Simulation summary

| compound | theory | vertical position of Co above the clean surface's outermost atoms [Å] | displacement Δr of Co from its nominal lattice site [Å] | r(Co–nearest Ru) [Å] | Bader charge of the cobalt atom [e] | change in slab magnetic moment Δμ [μ_B] | maximum displacement of the host atoms [Å] |
|---|---|---|---|---|---|---|---|
| (10-11) face of ruthenium with one cobalt atom incorporated substitutionally in its first atomic layer | rev-vdW-DF2 | -0.09 | 0.09 | 2.47 | 0.08 | 1.0 | 0.04 |